Calculated properties

At the r2SCAN level, Au4 Cu1 Mg1 (C2/m, no. 12) shows a shear modulus of 24.4 GPa, a Young's modulus of 68.9 GPa, a Poisson ratio of 0.41, a density of 14.7 g/cm³, a hydrostatic bulk modulus of 128 GPa and a universal anisotropy index of 5.5.

At the r2SCAN level, SrBi2ZrO6 (R3) shows an energy above hull of 92 meV/atom, a cohesive energy of 5.26 eV/atom, a density of 7.25 g/cm³ and a formation energy with spin-orbit coupling of -2.254 eV/atom.